## tetragonal CaPt₄Sb₂ in No. 136
r2SCAN results
Ca-3d N(EF) per eV per Ca atom: 0.31
Pt-5d N(EF) per eV per Pt atom: 0.36
Sb-5s N(EF) per eV per Sb atom: 0.037
Sb-5p N(EF) per eV per Sb atom: 0.44